Calculated properties

[RPBE//rev-vdW-DF2] reaction Ru(chd)* → Ru(cyclo[CH2CHCHCHCHCH])* + H* on Ru(10-15) precovered with 13.3 O per nm², 1.35 nm² cell, chd: 1,3-cyclohexadiene (remark: this method puts whole depositions too far uphill; the layer rearranges into a higher form than its reference, and a lower one may exist; the search may have missed a lower arrangement of the layer): surface reaction energy ΔE, each adsorbate in its own cell = 0.96 eV
[rev-vdW-DF2] bilayer of PtSSe (S-Pt-Se from the bottom) on PtSSe (Se-Pt-S from the bottom) in AcB AcB stacking, stacking order: bottom → top, anions: uppercase (remark: not checked against measurements): theoretical E_g = 0.39 eV
[PBEsol] a (001) superlattice of perovskite SrTiO3 and LaScO3, 1 and 1 cation planes in turn, stress-free (remark: not checked against measurements): E − 0.5 E(perovskite SrTiO3) − 0.5 E(perovskite LaScO3) = 80.9 meV per formula unit
[LAK on r²SCAN geometries] amorphous In-Zn-O with In:Zn = 5:1, In atom (bonded to 5 O at 2.08 to 2.22 Å) (the higher in coupling of 2 such), quenched sample no. 5, free of defects (remark: such values missed their lab check, which had only other elements; a learned potential made the glass): ¹¹⁵In quadrupole coupling C_Q (eQV_zz/h) = 268 MHz
[PBEsol] Si(111), with one OH on each top Si atom, band of the Si-O stretch of OH bonded to Si (4 modes per cell) at the reacting site after the step O-H* + MoO2Cl2 → O-MoO2Cl* + HCl, 1.2 nm² cell (remark: an idealized termination; the product may have lower forms): intensity-weighted harmonic frequency ΣI_iω_i/ΣI_i = 808 cm^-1
[r²SCAN+rVV10] 4H-SiC(0001), with one H on each top Si atom, etch step (*C)3Si• + CF3I(g) → (*C)3SiI + CF3(g) (the dangling bond taking I from CF3I), 0.98 nm² cell (remark: on the hexagonally stacked one of this polytype's two terraces): E_HOMO (slab, before reaction, vs. vacuum) = -5.38 eV, lowest unoccupied level of the slab relative to the vacuum level before reaction = -3.63 eV, vacuum-referenced energy of the slab's highest occupied state after reaction and desorption of any volatile product = -6.25 eV, E_LUMO − E_vac of the slab (after the step, any gaseous product desorbed) = -3.43 eV
[HISS] wurtzite ZnO [P63mc], Ru on Zn's site, net spin 0 μB at charge +2 and 1 μB at charge +1, in a metastable form at charge +1 (remark: a lower electronic state was found; such values missed their lab check): PL FWHM (0 K, hole capture, initial charge +1) = 0.53 eV
[RPBE on rescaled r²SCAN geometries] HfSi2 [Cmcm], suspended (110)-oriented film, 1.18 nm in thickness,, 20 atomic planes thick, silicon outermost on each side, initially 0.38 Å from the silicon plane beneath, conduction along [001] at 300 K (remark: not checked against measurements): Sharvin conductance per unit width = 4.59 G₀/nm, ballistic conductance per unit cross-sectional area = 0.298 ×10¹⁵ S/m², ballistic conductance per unit area normalised by its bulk value = 0.694, relative conductivity σ/σ_bulk (constant-τ approximation, same τ for both) = 0.405
[DD-r²SCAN] wurtzite GaN, P-vacancy pair (P_N–Vac_Ga), total spin moment of 1 μB in the -2 charge state and 0 μB in the -3 charge state (remark: the same atoms are lower as another defect; such values missed their lab check): vertical emission energy for radiative electron capture at charge state -2 = 0.09 eV, Franck-Condon photoionization energy for electron release from charge -3 = 1.08 eV, vertical photoluminescence energy for hole capture at charge -3 = 2.61 eV, vertical optical ionization energy, hole to the valence band, initial charge state -2 = 3.60 eV
[DD-r²SCAN] bixbyite In2O3 [Ia-3], N on O's site next to interstitial H, net spin 1 μB at charge +3 and 0 μB at charge +2, in a metastable form at charge +2 (remark: it has rearranged away from the named sites; one charge is never the lowest (negative U); the pair isn't bound at some charges; such barriers missed their lab check, and real ones can be far lower): Marcus activation energy for electron capture by the defect in charge state +3 = 0.01 eV
[HSE06 on r²SCAN+rVV10 geometries] free-standing (001) slab of tetragonal (P42/nmc) HfO2 with 6 cation layers, Miller indices referred to a 3.6 × 3.6 × 5.2 Å cell, 4 H2O adsorbed per 25 Å² surface cell on each side (remark: the same calculation in r2SCAN+rVV10 missed its lab check; it may have no barrier to the lower form; only metastable): surface formation energy (mean of both faces, relative to the crystal and free H2O at 0 K) = -0.47 J m-2
[rev-vdW-DF2] bare Au(111) surface, ordered monolayer of the sulfonic acid C18H38O3S (R-SO3H → RSO3* + ½ H2, R = octadecyl), coverage 3.43 molecules nm⁻², 1 per surface cell (remark: without the herringbone reconstruction): tail gauche bond count = 0 per cell, average number of molecule–surface bonds = 2 per molecule, mean molecule–substrate oxygen–gold bond distance = 2.28 angstrom
[RPBE//r²SCAN+rVV10] amorphous SiO2 surface with an F coverage of 4.1 nm⁻², etch step (*O)SiF3 + CF3(g) → *O• + SiF3(CF3)(g) (CF3• breaking the last Si-O back bond, from the Si side; once the site has reacted with 1 HF), starting geometry around one Si atom: Si-F bonds of 1.56, 1.56 and 1.57 Å, Si-O bond of 1.60 Å, in a cell of 1.45 nm² (remark: r2SCAN+rVV10 missed its lab check on barriers; one patch of a glass that a learned potential made; one site of one small amorphous model; semilocal DFT tends to lower or remove radicals' barriers; the surface is metastable, as it has a lower form): activation barrier relative to the adsorbed state = 2.36 eV, transition-state energy vs. reactants at infinite separation = 2.68 eV, transition-state energy relative to the adsorbed products = 0.24 eV, effective activation energy E_a,eff (largest uphill climb from any state to a later one, desorption included) = 2.68 eV
[G0W0@ωB97X-D3(BJ)//ωB97X-D3(BJ)] gaseous AuMe3(PMe3), name: trimethyl(trimethylphosphine)gold (remark: not checked against measurements): ionisation energy of occupied level 19, counted from the highest, degenerate levels grouped = 23.1 eV, ionisation energy of occupied level 20, counted from the highest, degenerate levels grouped = 25.1 eV
[rev-vdW-DF2] bare Rh(111) surface, ordered monolayer of the carboxylic acid C5H10O2 (R-COOH → RCOO* + ½ H2, R = butyl), coverage 5.36 molecules nm⁻², 1 per surface cell (remark: this kind of calculation missed its lab check; such tilts were far too large): angle between the chain axis and the surface normal = 28 degrees
[r²SCAN+rVV10] Ge/Sn co-substituted Pca2₁ ZrO2 (Ge on 6.25% of cation sites, Sn on 6.25% of cation sites), stress-free, Zr28Ge2Sn2O64 SQS supercell, one configuration (remark: not checked against measurements): lattice constant a = 5.317 angstrom, b-axis lattice constant = 5.034 angstrom, c-axis lattice parameter = 5.074 angstrom
[LAK on r²SCAN geometries] amorphous Ga-Zn-O with Ga:Zn = 5:1, O atom (bonded to 2 Ga and 1 Zn at 1.82 to 1.92 Å), quenched sample no. 4, free of defects (remark: such values missed their lab check; a learned potential made the glass): C_Q(¹⁷O) = 3.78 MHz
[r²SCAN on HSE06 geometries] monoclinic ZrO2 [P21/c], F on O's site next to La on Zr's site, charge +1, spin 1/2, on the O site with 3 Zr at a mean 2.09 Å, about C1 symmetry, nucleus: Zr with 7 O at 2.03 to 2.32 Å, 3.95 Å from the atom with the most spin (remark: a lower, rearranged state exists): C_Q(⁹¹Zr) = 24.4 MHz, local spin population from Voronoi analysis = 0.004 electrons
[r2SCAN] amorphous In-Zn oxide (In:Zn = 2:1), O atom (bonded to 1 In and 3 Zn; 3.90 Å from the defect) at an O vacancy (charge +2; the missing O was bonded to 2 In and 1 Zn; nearest metals In at 2.4 Å, Zn at 2.6 Å, In at 2.8 Å, In at 3.0 Å and In at 3.1 Å) (remark: such values missed their lab check; a learned potential made the glass): C_Q(¹⁷O) = -3.17 MHz, EFG asymmetry parameter η = 0.70
[optB88-vdW on rev-vdW-DF2 geometries] bare hexagonal La2O3(0001), ordered monolayer of the phosphonic acid C18H39O3P (R-PO(OH)2 → RPO3H* + H*, R = octadecyl, H* on a surface anion), 4.99 molecules per nm², 2 per cell (remark: this kind of calculation missed its lab check; such changes were mostly too negative; protons moved, so the layer isn't quite the equation's product; includes a rearrangement of the surface): work function change upon coating (vacuum level shift, no band bending) = 0.22 eV
[HSE06] O_i near the o-Hf0.5Zr0.5O2(100)/a-SiO2 interface, 0.4 Å into the orthorhombic Hf0.5Zr0.5O2 from interface 1, bonded to 1 Hf + 2 O at charge +2, bonded to 1 Hf + 1 Si + 1 Zr at charge -2 (remark: one site in one model; the defect moves or rebonds away from this site): total spin moment in charge state -1 = 1 μ_B, shortest interatomic distance from the O atom to a bonded neighbour, Si, charge state -1 = 1.631 angstrom, IAO atomic charge of O for the defect in charge state -1 = -0.82 e, highest Hirshfeld atomic spin density, on O, q = -1 = 0.78 μ_B
[r²SCAN with semicore states] amorphous In-Ga-O with In:Ga = 1:2, O atom (bonded to 2 In and 1 Ga at 1.81 to 2.22 Å), quenched sample no. 6, free of defects (remark: such values missed their lab check; a learned potential made the glass): C_Q(¹⁷O) = 5.56 MHz
[HSE06] B1 MgO, Os substitutional on Mg, total spin moment of 3 μB in the +3 charge state and 2 μB in the +2 charge state (remark: such energies were too low in their lab check): vertical emission energy for radiative electron capture at charge state +3 = 3.97 eV, Franck-Condon photoionization energy for electron release from charge +2 = 6.22 eV, vertical photoluminescence energy for hole capture at charge +2 = 0.32 eV, vertical optical ionization energy, hole to the valence band, initial charge state +3 = 2.57 eV
[HSE06 on r²SCAN geometries] amorphous In-Zn-O with In:Zn = 1:5, O atom (bonded to 1 In and 3 Zn; 2.66 Å from the defect) at an O vacancy with one H 2.6 Å away (charge +1; as H on metal; the missing O was bonded to 1 In and 3 Zn; the metals nearest to the vacant site are Zn at 2.4 Å, Zn at 2.6 Å, Zn at 2.7 Å, In at 2.9 Å and Zn at 3.1 Å) (remark: such values missed their lab check; a learned potential made the glass; includes a lasting rearrangement of the glass): C_Q(¹⁷O) = 1.79 MHz
[r²SCAN with semicore states] amorphous Ga-Zn-O with Ga:Zn = 1:5, O atom (bonded to 4 Zn at 1.91 to 2.08 Å), quenched sample no. 7, free of defects (remark: such values missed their lab check; a learned potential made the glass): C_Q(¹⁷O) = -1.63 MHz
[binary-encounter-Bethe (BEB) theory on G0W0 levels//ωB97X-D3(BJ)] gaseous Se(NHMe)2, name: bis(methylamido)selenium (remark: not checked against measurements): electron-impact ionisation rate coefficient for Maxwellian electrons at kT = 2 eV = 6.8e-16 m³/s, electron-impact ionisation rate coefficient for Maxwellian electrons at kT = 3 eV = 4.5e-15 m³/s, electron-impact ionisation rate coefficient for Maxwellian electrons at kT = 5 eV = 2.5e-14 m³/s, electron-impact ionisation rate coefficient for Maxwellian electrons at kT = 10 eV = 1.2e-13 m³/s
[RPBE ΔSCF on r²SCAN+rVV10 geometries] clean Pt(111) surface, Zn atom (in C2H5Zn; bonded to C, and to 3 Pt of the surface) of the adsorbed product of the step ZnEt2 → ZnEt* + Et*, coverage 0.94 × 10¹⁴ cm⁻² (remark: not checked against measurements; the program warned about the relaxation's electronic state; the product may have lower forms): work-function-corrected Zn 2p3/2 core-level shift relative to Zn bonded to 2 C in gaseous ZnEt2 (adsorbate-free surface Φ added) = -2.08 eV
[RPBE on r²SCAN geometries] Nb at an Ta site in a-Ir45Ta55, averaged over the different sites (remark: not checked against measurements; a learned potential made the glass; only 2 sites gave a value; sites were chosen for an easy hop of the host's atom): vacancy binding energy, E_b, with a neighbouring Ta vacancy (positive if attractive) = 0.05 eV, migration barrier into a neighboring Ta vacancy = 0.44 eV
[rev-vdW-DF2] InGaZnO4 (amorphous, surface OH: 6.9 nm⁻²), band of the Si-O stretch of OH bonded to Ga and Si (one mode per cell) at the reacting site after the step O-SiH2(NHtBu)* + H2O → O-SiH2(OH)* + tBuNH2 (earlier: SiH2(NHtBu)2 binds at O-H and loses NHtBu as tBuNH2), lateral cell size 1.2 nm² (remark: not checked against measurements; one small patch, and a learned potential made the glass; the product may have lower forms): IR band intensity per simulation cell (electric field along the surface normal) = 55 km/mol
[harmonic transition-state theory on optB88-vdW//rev-vdW-DF2] reaction CH3C(C)C(C)CH3* → 2 CH3CC* on Ru/Si-terminated CsCl-type RuSi(110) precovered with 14.4 Si per nm², simulation cell of 0.97 nm² in the surface plane (remark: the same calculation in rev-vdW-DF2 missed its lab check on clean surfaces' barriers; the surface itself rearranges; the layer rearranges into a higher form than its reference, and a lower one may exist; the barrier may be too low, as DFT didn't follow the whole path): decadic logarithm of the forward rate coefficient in s⁻¹ at 200 °C = -19.6, decadic logarithm of the forward rate coefficient in s⁻¹ at 300 °C = -13.2, decadic logarithm of the forward rate coefficient in s⁻¹ at 400 °C = -8.8
[LAK on r²SCAN geometries] amorphous In-Ga oxide (In:Ga = 1:5), Ga atom (bonded to 4 O; to 5 O without the defect; 3.89 Å from the defect) at an O vacancy holding two H (charge 0; as two H on metals; the missing O was bonded to 3 Ga; nearest metals Ga at 2.0 Å, Ga at 2.1 Å, Ga at 2.5 Å, Ga at 3.4 Å and In at 3.5 Å) (remark: such values missed their lab check; a learned potential made the glass): quadrupole interaction constant C_Q of the ⁷¹Ga nucleus = 27.8 MHz
[HSE06 (relaxed in HSE06)] interstitial H in non-crystalline In-Ge oxide of metal ratio In:Ge = 5:1, mean value over the sites (remark: a learned potential made the glass; not checked against measurements; the RPA puts such levels lower in energy): energy below the CB edge at which the +1 and -1 charge states have equal formation energies (only the hydride counted for -1) = -1.27 eV